Calculations on surface-bound atomic sulfur on palladium (100) (S areal density 1.6 nm⁻², minimum-energy site) with rev-vdW-DF2 yield a wavenumber ν̃ of the lowest of three localised sulfur vibrations in a static lattice of 249 1/cm, a ν_mid(S) (middle of 3 modes, fixed host) of 253 1/cm and a largest of the three sulfur vibration frequencies in the rigid-lattice approximation of 256 1/cm. With rev-vdW-DF2, we obtain for the transition-state structure for S diffusing into CoSi2(111) (Si termination) (S at 2.0 at./nm², between its strongest binding sites 0 to 2.58 Å and 2.58 to 5.16 Å under the surface) (remark: the saddle leads to a state with a displaced host atom) a S vibrational frequency (lower of two transverse modes, frozen lattice) of 227 1/cm and a frequency ν of the stiffer of the two S vibrations perpendicular to the diffusion path, host held fixed of 356 1/cm.